First-principles data

HfZr₂TiO₈ (Pm), -2.25% biaxial strain in the (100) plane; DFT (PBEsol); longest Ti bond length in the first coordination shell 2.274 angstrom; out-of-plane strain ε⊥ for the (100) orientation 1.392 %
PbSi₂N₄ (I-42d); PBE0; computed band gap 2.77 eV
RbGaF4 (I-4m2); HSE06@PBE; computed lowest direct bandgap 8.007 eV
La₂VCo₁₆ (R3m); DFT (PBE); largest atomic spin magnetic moment 1.500 μ_B
Ga₂Se₂Te, 2D form; hybrid DFT (HSE06) (remark: doubtful: this k-mesh is coarse for a metal); WF 5.01 eV
FeCo₃ (Pmm2); DFT (PBEsol); total magnetic moment per atom 1.81 μB per atom
TiC₂O₆ (C222); SevenNet-l3i5 (machine-learned potential) (remark: without LO-TO splitting); ω_max(Γ) 1261 1/cm
Hf₄NiSi (P4/mcc); DFT (PBE); atomic volume 18.4 Å³/atom
MnPdNi6 (P4/mmm); DFT (PBEsol); DOS within ~0.2 eV of EF 1.476 states/eV per atom; spin polarization near the Fermi level -29.14 %; largest atomic spin magnetic moment 3.031 μ_B
FePt2Ni5 (P4/mmm), -1.5% biaxial strain in the (001) plane; DFT (PBEsol); DOS within ~0.2 eV of EF 1.254 states/eV per atom; spin polarization near the Fermi level -54.93 %; largest atomic spin magnetic moment 2.835 μ_B; energy relative to the unstrained structure 4.910 meV/atom; mean biaxial stress (tension positive) -4.652 GPa
Y₂PbTiO₆ (R32); DFT (PBEsol); atomic volume 14.5 Å³/atom
SrPbZr2O6 (Pmm2), -1.6% biaxial strain in the (010) plane; hybrid DFT (HSE06); computed lowest direct bandgap 4.859 eV
Na₂CoGaO₄ (C2/m); DFT (PBEsol); Debye temperature from elastic constants 638.3 K
Hf₃CrN₄ (C2/m); DFT (r2SCAN); DOS within ~0.2 eV of EF 0.375 states/eV per atom; spin polarization near the Fermi level -3.41 %; largest atomic spin magnetic moment 1.767 μ_B
Hf₃NbO₈ (P-4m2), +2% biaxial strain in the (001) plane, other dimensions held; DFT (r2SCAN) (remark: doubtful: the average over energy may be far from the value at the Fermi level itself, and can even change the other way); DOS within ~0.4 eV of EF 0.252 states/eV per atom
Ga₆PAs₅ (P3m1); HSE06@PBE; computed lowest direct bandgap 1.062 eV
TlGaSSe (P-6m2); PBE+D4; computed band gap 0.00 eV
TaTi₂W₄Al (P4/mmm); LDA (VWN); DOS within ~0.2 eV of EF 1.179 states/eV per atom
calcium carbonate (CaCO₃) (Pnma), +0.8% biaxial strain in the (001) plane; SCAN; electron band mass 1.33 mₑ
LiRuZn₂ (Fm-3m); DFT (PBE); atomic volume 13.7 Å³/atom
anatase titanium dioxide (I4₁/amd), +1% biaxial strain in the (001) plane; Buckingham (force field); energy relative to the unstrained structure 2.955 meV/atom; mean biaxial stress (tension positive) 4.125 GPa
Sm3Fe2Ge7 (Cmmm); DFT (PBE); formation energy per atom -0.56 eV/atom
InGa₃P₃As (Amm2); MACE-MPA-0 (machine-learned potential); atomic volume 23.0 Å³/atom
CdIn₂SiO₆ (I4/m); MACE-MPA-0 (machine-learned potential); lowest optical phonon frequency at Γ (imaginary shown as negative) -274.7 1/cm
ScAuGa (P6₃mc), +1.6% biaxial strain in the (0001) plane; DFT (PBE); DOS within ~0.2 eV of EF 0.700 states/eV per atom; energy relative to the unstrained structure 5.748 meV/atom; mean biaxial stress (tension positive) 3.048 GPa
Ag₃Cu₃Sn₂ (Pmm2); PET-MAD-S 1.6 (machine-learned potential); atomic volume 16.5 Å³/atom
Ge₄C (C2/m); PW91; DOS within ~0.2 eV of EF 0.071 states/eV per atom
ordered Ta₀.₂₅Nb₀.₇₅Te₂ (P2/m); PBE+D3(BJ); formation energy per atom -0.39 eV/atom
silver (Ag) (Im-3m); RPBE; ⟨vF⟩ 14.12 10⁵ m/s; second-order elastic constant C11 70.23 GPa; second-order elastic constant C12 74.08 GPa; second-order elastic constant C44 49.80 GPa
ordered Al₀.₇₅In₀.₂₅P (P-43m), +1% biaxial strain in the (001) plane, other dimensions held; GFN1-xTB (tight binding) (remark: without LO-TO splitting); ω_max(Γ) 347 1/cm
NbMoCo₆ (P-6m2); DFT (PBE); formation energy per atom -0.13 eV/atom
ordered Hg₀.₅Zn₀.₅S (P3m1), +2% uniaxial strain along [11-20]; DFT (PBE) (remark: doubtful: the gap is so narrow that the bands may be crossed or inverted); computed lowest direct bandgap 0.104 eV